Formula; System; Functional; Remark; Result
sublimation 1/2 Al2(C4H7O3)2(Me)4(s) → AlC6H13O3(g) (C4H7O3 has SMILES COC(=O)C(C)[O-]); molecular solid, P21/c, 2 f.u. per primitive cell, assumed isostructural with the gallium analogue; PBE0-D4//rev-vdW-DF2; the same calculation in rev-vdW-DF2 missed its lab check on differences between like compounds; "vibrationless sublimation energy Δ_subE at 0 K 135.1 kJ/mol; ΔH_subl at T = 298 K 128.0 kJ/mol"
methylated amorphous SiO2 (a model of SiOCH), with 2.8 Si-CH3 and 1.4 OH per nm²; BCl3 adsorbed, 1.45 nm² cell; transition-state theory on ωB97M-V//r2SCAN+rVV10; "not checked against measurements; one patch of a glass that a learned potential made; the slab may have a lower form"; "base-10 logarithm of the rate constant for desorption of the intact molecule in s⁻¹ at 150 °C 11.8; base-10 logarithm of the rate constant for desorption of the intact molecule in s⁻¹ at 250 °C 12.8"
CpH adsorbed on Si-terminated HfSi(210) (axes b < c < a); -; RPBE//rev-vdW-DF2; the same calculation in rev-vdW-DF2 missed its lab check; "surface binding energy of the adsorbate, Eb (negative if bound) 0.08 eV; ΔEf [CH4(g)/H2(g) reference] 6.58 eV"
gaseous AlH2(OMe); name: dihydrido(methoxo)aluminium; binary-encounter-Bethe (BEB) theory on Hartree-Fock orbitals with an ωB97M-V threshold; not checked against measurements; "total electron-impact ionization cross section Q_ion(100 eV) 7.70 Å²; total electron-impact ionization cross section Q_ion(200 eV) 6.08 Å²; total electron-impact ionization cross section Q_ion(500 eV) 3.56 Å²; total electron-impact ionization cross section Q_ion(1000 eV) 2.15 Å²"
free pair of neutral germanium and palladium atoms; lowest electronic state found, unrestricted calculation; scalar-relativistic r2SCAN; -; "expectation value of S² at a separation of 0.3 Å 2.01; expectation value of S² at a separation of 0.35 Å 0.00; expectation value of S² at a separation of 0.4 Å 0.00; expectation value of S² at a separation of 0.45 Å 0.00; expectation value of S² at a separation of 0.5 Å 2.01; expectation value of S² at a separation of 0.6 Å 2.01"
elementary step MoF2* + H* → MoF* + HF* on hexagonal MoSi2(10-11) with Si termination; -; rev-vdW-DF2; "the saddle is only one stage's, and another may be higher; DFT didn't follow the whole path"; "Mo-F bond length in the transition state (breaking bond) 2.95 Å; r(F···H) of the newly forming bond in the transition structure 0.95 Å; absolute value of the transition-state imaginary frequency, frozen slab 49 cm-1; Q_ads^TS (Bader, net) 0.12 e; ZPE correction to the forward barrier 0.04 eV"
otherwise H-covered 4H-SiC(11-20); "band of the Si-H stretch of SiH3 bonded to C (mixed with the Si-H stretch of SiH bonded to three C; the lower in wavenumber of 2 such; 2 modes per cell) at the reacting site after the step SiH4(g) → SiH3* + H* (at two bonded surface atoms (bare Si and bare C)), 1.1 nm² cell"; rev-vdW-DF2; the product may have lower forms; intensity-weighted average harmonic wavenumber 2120 cm-1
the reaction Rh(CH3NC(CH3)NCH2)* → Rh* + CH3NC(CH3)NCH2* on Rh(111); -; harmonic transition-state theory on r2SCAN+rVV10//rev-vdW-DF2; "the same calculation in rev-vdW-DF2 missed its lab check on barriers; the slab's lower magnetic state isn't used"; "log10 of the rate constant of the forward reaction in s⁻¹ at 200 °C 9.6; log10 of the rate constant of the forward reaction in s⁻¹ at 300 °C 10.3; log10 of the rate constant of the forward reaction in s⁻¹ at 400 °C 10.8; common logarithm of the rate constant of the back reaction in s⁻¹ per site, at 300 °C and unit coverages 9.9"
O_i in a-In-Zn-O (In:Zn = 1:3); at a site where it rests at charge 0 as a peroxide ion, with O bonded to Zn at 2.08 Å, In at 2.27 Å, and O bonded to Zn at 2.02 Å, Zn at 2.02 Å, Zn at 2.05 Å; HSE06; "a learned potential made the glass; not checked against measurements, and a related check on crystals missed; the RPA puts such levels lower in energy; one site in one model; includes a lasting rearrangement of the glass"; transition level (0/2-) below Ec 0.61 eV
gaseous tetraethoxygermane (Ge(OEt)4); "C atom (bonded to 3 H and C; one of 4 alike), isolated gas-phase molecule"; HSE06 ΔSCF on r2SCAN+rVV10 geometries; -; "vacuum-referenced C 1s core-level binding energy calibrated against one experimental peak 290.46 eV; C 1s binding energy shift relative to C bonded to 4 H in gas-phase CH4 -0.38 eV"
gas-phase dissociative ionization e⁻ + EtC≡CEt → CH3CH2CC + C2H5⁺ + 2 e⁻; parent molecule: 3-hexyne; r2SCAN-D4//ωB97X-D3(BJ); -; thermochemical threshold at 0 K 13.30 eV
borosilicate glass (4 B : 15 Si) with a single Al interstitial; charge state 0, averaged over the lowest-energy site in each cell; DD-PBE0 on r2SCAN geometries; "not checked against measurements; the glass is a bond-switching model"; solution energy relative to a free aluminum atom -1.09 eV
cyclo[CH(O)CHCHCHCH]_ads → Cp_ads + O_ads on the (211) facet of Ir; -; harmonic transition-state theory on optB88-vdW//rev-vdW-DF2; the same calculation in rev-vdW-DF2 missed its lab check on barriers; "log10 of the rate constant of the forward reaction in s⁻¹ at 200 °C 0.9; log10 of the rate constant of the forward reaction in s⁻¹ at 300 °C 3.0; log10 of the rate constant of the forward reaction in s⁻¹ at 400 °C 4.5; common logarithm of the rate constant of the back reaction in s⁻¹ per site, at 300 °C and unit coverages -5.5"
indium phosphide (InP); substitutional Nb impurity at the In site (Nb_In), neutral defect with 2 unpaired electrons, concentration 1 × 10²⁰ cm⁻³; HSE06 (partly with r2SCAN force constants) + T-matrix and Boltzmann transport; "the same calculation in r2SCAN missed its lab check; leaves out scattering by the defect's spin or reorientation; from a small supercell, whose images affect the defect strongly"; "lattice thermal conductivity (LTC) at T = 200 K 63.9 W m⁻¹ K⁻¹; lattice thermal conductivity (LTC) at T = 400 K 33.4 W m⁻¹ K⁻¹; lattice thermal conductivity (LTC) at T = 600 K 21.8 W m⁻¹ K⁻¹"
initially bare α-Al2O3(0001), after adsorbing 10.2 HCl per nm²; 1.37 nm² cell; r2SCAN+rVV10; a rebuilt layer, which a real surface needn't reach; "⟨q_Bader⟩, added H, CN_O = 1 0.62 e; d(H-O), mean for added H bonded to 1 O 0.973 Å"
gaseous IrO2F; name: fluorodioxoiridium; CCSD(T)//ωB97X-D3(BJ); "not checked against measurements; spin-contaminated"; adiabatic ionization energy 11.00 eV
silicon adatom on the C49 TiSi2(001) face terminated by both silicon and titanium; ideal, unreconstructed surface; PBEsol + transition-state theory with r2SCAN vibrations; "the same calculation in r2SCAN missed its lab check on pure metals' adatoms; this ideal face wouldn't be stable in equilibrium"; log10[Dd (cm²/s)] along [100] at T = 300 °C -5.9
aqueous cleavage of the Si-H bond of Si(OSiH3)3-H (a cluster model of silicon's native oxide) by HO2⁻ (keeping its O-O bond); associative pathway, 3 additional explicit waters, etchant concentration 1 mol/L; ωB97M-V/SMD//B3LYP-D4; this method missed its lab check; "ΔG(separated reactants → reactant complex) at 25 °C 25.7 kJ/mol; relative Gibbs energy of TS1 (Si-O formation, 25 °C, separated reactants taken as zero) 37.3 kJ/mol; relative Gibbs energy of the intermediate adduct (25 °C, separated reactants taken as zero) -1.5 kJ/mol; free energy of the second transition state (Si–H bond breaking and hydrogen transfer) with respect to the isolated reactants at 25 °C 49.6 kJ/mol; ΔGPC relative to isolated reactants (T = 25 °C) -71.1 kJ/mol"
H3O⁺-promoted hydrolysis of the Si–N bond of the Si3N4 model cluster Si(OH)3-NH2 in water; associative pathway, 2 additional explicit waters, etchant concentration 1 mol/L; r2SCAN-D4/SMD//B3LYP-D4; "this method missed its lab check; the change with temperature is unreliable; ωB97M-V's Si-N barriers are far below those from measured etch rates"; "log10(k_Eyring/s⁻¹) per bond at 80 °C with 1 mol/L etchant 8.9; log10(k_Eyring/s⁻¹) per bond at 160 °C with 1 mol/L etchant 9.8"
hydroxylated monoclinic ZrO2(-111), with 4.5 bridging OH per nm², carrying the product of O-H* + Ru(tmm)(CO)3 → O-Ru(CO)3(tmm·H)*; reaction Ru(CO)3(tmm·H)* + H2 → Ru(CO)2(tmm·H)(H2)* + CO, 1.33 nm² surface unit cell, gas-phase pressure of 10 Pa; transition-state theory on rev-vdW-DF2//r2SCAN+rVV10; not checked against measurements; "Arrhenius activation energy for product desorption into the gas phase at 250 °C 0.29 eV; log10 k_des (k_des in s⁻¹) for the gaseous product at 250 °C 12.5"
bare CoSi2(111), ending in a Si-Co-Si trilayer; "F atom (in BF2; bonded to B; one of 2 alike) of reacted BF3 (split into BF2 (on Co) and F (on Si)), coverage 0.91 per nm²"; r2SCAN ΔSCF on r2SCAN+rVV10 geometries; "its lab check passed, but had no case like this; other products may be lower"; F 1s BE (vs. EF, one-point calibration to experiment) 685.44 eV
amorphous InGaZnO4; "Ga atom (bonded to 4 O; 3.89 Å from the defect) at interstitial H (charge +1; as a hydroxyl; nearest metals Zn at 2.3 Å, Zn at 2.3 Å, Zn at 2.5 Å, In at 2.6 Å and Ga at 2.9 Å)"; LAK on r2SCAN geometries; "such values missed their lab check; a learned potential made the glass"; C_Q (e²qQ/h) of ⁷¹Ga 14.6 MHz
gas-phase dissociative electron attachment e⁻ + GeMe3F → GeMe3⁻ + F; -; ωB97M-V//ωB97X-D3(BJ); not checked against measurements; thermochemical threshold at 0 K 4.54 eV
magnesium oxide (MgO); substitutional Gd impurity at the Mg site (Gd_Mg), defect charge +1, carrier-phonon scattering not included; HSE06 (partly with r2SCAN force constants) + T-matrix and Boltzmann transport; "the same calculation in r2SCAN missed its lab check on dopants that give free carriers; the defect's scattering is probably a little low"; "concentration of defects at which the phonon thermal conductivity at room temperature falls by 10% 1.6e+19 cm⁻³; concentration of defects at which the phonon thermal conductivity at room temperature falls by 50% 2.3e+20 cm⁻³"